{"formula": "L12 Pd3Pt", "sg": "Pm-3m", "xc": "r2SCAN meta-GGA", "remark": "doubtful: it includes the strain energy of another functional's geometry", "alloy formation energy referenced to the Fm-3m phases of palladium and platinum [meV/atom]": -25.89}